Computed values

BaCaInZn (space group F-43m, no. 216) by optB88-vdW => density of states within about 0.2 eV of the Fermi level 0.791 states/eV per atom, mean Fermi velocity 4.157 10⁵ m/s
Cu<sub>3</sub>Ti (space group Fm-3m, no. 225), lattice parameters set to VCu<sub>3</sub> values by LDA => density of states within about 0.2 eV of the Fermi level 0.702 states/eV per atom, mean Fermi velocity 3.402 10⁵ m/s
GeSi<sub>2</sub>W<sub>6</sub> (space group P-62m, no. 189) by PBEsol => density of states within about 0.2 eV of the Fermi level 0.600 states/eV per atom, elastic constant C11 279.1 GPa, elastic constant C12 322.7 GPa, elastic constant C13 240.9 GPa, elastic constant C33 339.8 GPa, elastic constant C44 111.5 GPa
Ge<sub>2</sub>Rh<sub>2</sub>Ti (space group I4/mmm, no. 139) by HSE06 => density of states within about 0.2 eV of the Fermi level 0.407 states/eV per atom, shear modulus (Hill average) 45.09 GPa, Young's modulus (Hill average) 124.6 GPa, elastic constant C11 230.3 GPa, elastic constant C12 156.5 GPa, elastic constant C13 126.8 GPa
PdPtSc<sub>2</sub> (space group P4/mmm, no. 123) by HSE06 => density of states within about 0.2 eV of the Fermi level 0.454 states/eV per atom, mean Fermi velocity 8.396 10⁵ m/s, shear modulus (Hill average) 39.85 GPa, Young's modulus (Hill average) 108.5 GPa, elastic constant C11 187.4 GPa, elastic constant C12 98.34 GPa
Al<sub>5</sub>Rh<sub>4</sub>Ru (space group P4/mmm, no. 123) by LDA (VWN) => density of states within about 0.2 eV of the Fermi level 0.234 states/eV per atom
CaZr2Ir2 (space group I4/mmm), +1.5% biaxial strain in the (001) plane by PBEsol => density of states within about 0.2 eV of the Fermi level 0.747 states/eV per atom, energy relative to the unstrained cell 4.702 meV/atom, mean in-plane stress, positive in tension 2.230 GPa
Cu<sub>3</sub>InMg<sub>3</sub> (space group R-3m, no. 166) by MS0 (remark: doubtful) => density of states within about 0.2 eV of the Fermi level 0.320 states/eV per atom
ScPt2In (space group Fm-3m) by AM05+SOC => density of states within about 0.2 eV of the Fermi level 0.458 states/eV per atom, mean Fermi velocity 6.923 10⁵ m/s
CMo<sub>2</sub> (space group P-3m1, no. 164), -1.5% (10-10) biaxial strain by r2SCAN+rVV10 => density of states within about 0.2 eV of the Fermi level 0.445 states/eV per atom, mean Fermi velocity 6.736 10⁵ m/s, energy relative to the unstrained cell 10.49 meV/atom, mean in-plane stress, positive in tension -9.239 GPa
S<sub>4</sub>TiV (space group P2/m, no. 10) by LDA => density of states within about 0.2 eV of the Fermi level 0.687 states/eV per atom, spin polarisation near the Fermi level 22.02 %, largest spin moment on one atom 0.385 μB
BaFNiP (space group P4/nmm, no. 129), -0.8% (001) biaxial strain by BEEF-vdW => density of states within about 0.2 eV of the Fermi level 0.434 states/eV per atom, energy relative to the unstrained cell 0.819 meV/atom, mean in-plane stress, positive in tension -0.753 GPa
MoS<sub>2</sub>Se<sub>4</sub>Sn<sub>2</sub> (space group P-3m1, no. 164) by HSE06 => density of states within about 0.2 eV of the Fermi level 0.173 states/eV per atom, spin polarisation near the Fermi level 94.83 %, largest spin moment on one atom 1.916 μB
La2PtAu (space group R3m) by LDA+SOC => density of states within about 0.2 eV of the Fermi level 0.578 states/eV per atom, mean Fermi velocity 3.649 10⁵ m/s
AgAuSc (space group I4mm, no. 107), +2% [110] uniaxial strain, lateral dimensions fixed by LDA => density of states within about 0.2 eV of the Fermi level 0.371 states/eV per atom, mean Fermi velocity 5.430 10⁵ m/s, energy relative to the unstrained cell 4.967 meV/atom, uniaxial stress, positive in tension 4.589 GPa
Ti3NbCu2 (space group P4/mmm), on the lattice of Ti3NbPd2 by HSEsol (remark: doubtful: the cell isn't fully relaxed) => density of states within about 0.2 eV of the Fermi level 0.722 states/eV per atom, spin polarisation near the Fermi level -12.90 %, largest spin moment on one atom 1.180 μB